W at the Σ11 (332)[1-10] symmetric tilt grain boundary in fcc Cu, substituting for Cu, 0.83 solute atoms per nm²; LAK + Landauer transport (remark: the same calculation in r2SCAN missed its lab check on pure metals' clean boundaries; may not be converged); specific resistance added to the clean boundary's 0.216 fΩ m²; specific resistance 0.402 fΩ m²; mean electron reflection probability 31.1 %; Landauer conductance per area 0.7718 ×10¹⁵ S/m²
C interstitial at the asymmetric Σ27 (1 -4 1)/(-11 -4 5) grain boundary in fcc Ir (35.4° misorientation), site ranked 47 of 148 from the most stable by a learned potential, 1.06 solute atoms per nm²; PBEsol + Landauer transport (remark: the same calculation in r2SCAN missed its lab check on pure metals' clean boundaries); specific resistance added to the clean boundary's 0.057 fΩ m²; specific resistance 0.668 fΩ m²; mean electron reflection probability (incident from the (1 -4 1) grain) 58.1 %; mean electron reflection probability (incident from the (-11 -4 5) grain) 57.4 %; Landauer conductance per area 0.8657 ×10¹⁵ S/m²
Co substituting for Sc at the Σ3 (112)[1-10] symmetric tilt grain boundary in L12 Al3Sc, 1.22 solute atoms per nm²; r2SCAN + Landauer transport (remark: this method missed its lab check on pure metals' clean boundaries; what a magnetic solute adds depends strongly on the functional; the functionals differ on the solute's moment; may not be converged); specific resistance added to the clean boundary's 0.2 fΩ m²; specific resistance 1.98 fΩ m²; mean electron reflection probability 52.7 %; Landauer conductance per area 0.2659 ×10¹⁵ S/m²
Cl substituting for Cu at the Σ5 (310)[001] symmetric tilt grain boundary in θ-CuAl2, 1.1 solute atoms per nm²; r2SCAN + Landauer transport (remark: this method missed its lab check on pure metals' clean boundaries; may include another fault beside the boundary; may not be converged); specific resistance added to the clean boundary's 0.246 fΩ m²; specific resistance 0.748 fΩ m²; mean electron reflection probability 40.9 %; Landauer conductance per area 0.5471 ×10¹⁵ S/m²
Mo at the [1-10]-tilt Σ3 (111) symmetric grain boundary in bcc W, substituting for W, 1.44 solute atoms per nm²; PBEsol + Landauer transport (remark: the same calculation in r2SCAN missed its lab check on pure metals' clean boundaries; may not be converged); specific resistance added to the clean boundary's 0.010 fΩ m²; specific resistance 1.42 fΩ m²; mean electron reflection probability 56.8 %; Landauer conductance per area 0.4011 ×10¹⁵ S/m²
Zn substituting for Ti at the (113) twin boundary in C54 TiSi2, 1.4 solute atoms per nm², with a the shortest axis and c the longest; LAK + Landauer transport (remark: the same calculation in r2SCAN missed its lab check on pure metals' clean boundaries; may not be converged); specific resistance added to the clean boundary's 0.21 fΩ m²; specific resistance 1.87 fΩ m²; mean electron reflection probability 53.0 %; Landauer conductance per area 0.2839 ×10¹⁵ S/m²
F at the interface of a Σ7 (0001) twist bicrystal of hcp Ru, substituting for Ru, 0.75 solute atoms per nm²; PBEsol + Landauer transport (remark: the same calculation in r2SCAN missed its lab check on pure metals' clean boundaries; may not be converged); specific resistance added to the clean boundary's -0.003 fΩ m²; specific resistance 0.622 fΩ m²; mean electron reflection probability 51.0 %; Landauer conductance per area 0.8208 ×10¹⁵ S/m²
W_Si substitutional defect at the (011) twin boundary of MnP-type NiSi, 3.01 solute atoms per nm²; PBEsol + Landauer transport (remark: the same calculation in r2SCAN missed its lab check on pure metals' clean boundaries; the solute changed the boundary's structure; may not be converged); specific resistance added to the clean boundary's 1.01 fΩ m²; specific resistance 2.79 fΩ m²; mean electron reflection probability 61.4 %; Landauer conductance per area 0.2201 ×10¹⁵ S/m²
W solute at the Σ9 (221)[1-10] STGB in bcc Mo, substituting for Mo, 1.12 solute atoms per nm²; r2SCAN + Landauer transport (remark: this method missed its lab check on pure metals' clean boundaries; the solute hardly binds there; the solute's site lies off the boundary plane; may not be converged); specific resistance added to the clean boundary's 0.004 fΩ m²; specific resistance 0.898 fΩ m²; mean electron reflection probability 51.8 %; Landauer conductance per area 0.5768 ×10¹⁵ S/m²
Ru substituting for Al at the Σ5 (210)[001] symmetric tilt grain boundary in CsCl-type RuAl, 0.84 solute atoms per nm²; LDA + Landauer transport (remark: the same calculation in r2SCAN missed its lab check on pure metals' clean boundaries; what a magnetic solute adds depends strongly on the functional; the functionals differ on the solute's moment; may not be converged; its magnetic state is unsure); specific resistance added to the clean boundary's 0.080 fΩ m²; specific resistance 1.76 fΩ m²; mean electron reflection probability 70.2 %; Landauer conductance per area 0.3988 ×10¹⁵ S/m²
H at the Σ3 (111)[1-10] symmetric tilt grain boundary (coherent twin) in fcc Al, interstitial, 2.89 solute atoms per nm²; PBEsol + Landauer transport (remark: the same calculation in r2SCAN missed its lab check on pure metals' clean boundaries; the solute hardly binds there; the solute's site lies off the boundary plane; may not be converged); specific resistance added to the clean boundary's 0.068 fΩ m²; specific resistance 0.200 fΩ m²; mean electron reflection probability 22.7 %; Landauer conductance per area 1.138 ×10¹⁵ S/m²
Ta at the (114)[1-10] Σ9 STGB of fcc Rh, substituting for Rh, 3.26 solute atoms per nm²; PBEsol + Landauer transport (remark: the same calculation in r2SCAN missed its lab check on pure metals' clean boundaries; may not be converged); specific resistance added to the clean boundary's 0.14 fΩ m²; specific resistance 0.559 fΩ m²; mean electron reflection probability 56.9 %; Landauer conductance per area 1.017 ×10¹⁵ S/m²
Ru-for-Co substitution at the Σ9 (221)[1-10] STGB of fluorite-structured CoSi2, 0.79 solute atoms per nm²; r2SCAN + Landauer transport (remark: this method missed its lab check on pure metals' clean boundaries; may not be converged); specific resistance added to the clean boundary's -0.1 fΩ m²; specific resistance 1.88 fΩ m²; mean electron reflection probability 60.4 %; Landauer conductance per area 0.3218 ×10¹⁵ S/m²